Simulation summary

Co at the (11-22)[1-100] symmetric tilt grain boundary in hcp Ru, one solute atom per 0.95 nm² | RPBE (remark: the same calculation in r2SCAN missed its lab check) | E_seg at the most favorable segregation site, relative to a substitutional site in bulk Ru (negative if bound) -0.10 eV